DFT results

ωB97M-V//ωB97X-D3(BJ) gives cleavage of the WO–I bond in gas-phase WOI (remark: not checked against measurements; a ground state's spin is unsure) a ΔE_diss(0 K) of 2.93 eV. r2SCAN+rVV10 gives the band of the Si-O stretch of OH bonded to Si (mixed with the motion of the slab's own bonds; one mode per cell) at the reacting site after the step O-H* + InMe3 → O-InMe2* + CH4 on SiO₂(101) (α-cristobalite, 4.9 single silanols/nm²) (in-plane cell area of 1.6 nm²) (remark: such values missed their lab check in r2SCAN+rVV10; the product may have lower forms) a harmonic vibrational wavenumber ν̃ of 926 cm-1 and an ω_harm (D in place of H) of 928 cm-1. PBEsol + transition-state theory with r2SCAN vibrations gives silicon-on-nickel-site plus nickel monovacancy pair in NiSi in Pnma (remark: the same calculation in r2SCAN missed its lab check on diffusion in compounds; a lower path may exist) a log10 D_d ∥ a (defect diffusivity in cm²/s, T = 300 °C) of -20.8. r2SCAN meta-GGA predicts that F occupying the oxygen site in underdense a-InGaZnO₄ (ρ = 4.75 g cm⁻³) (E_F = E_C, relative to ½F₂ and ½O₂, O site bonded in the pristine host to Zn at 1.95, 2.00 and 2.05 Å and In at 2.06 Å) (remark: a learned potential made the glass; not checked against measurements; one site in one model; in a larger cell the conduction band may take its electrons) has a formation energy of the defect in the -1 charge state of 0.93 eV.